Q: What does DFT (r2SCAN) give for Nb4ZnGeC2 (P-6m2)?
A: The elastic constant C11 is 292 GPa, the elastic constant C12 is 112 GPa, the elastic constant C13 is 142 GPa, the elastic constant C33 is 246 GPa and the elastic constant C44 is 125 GPa.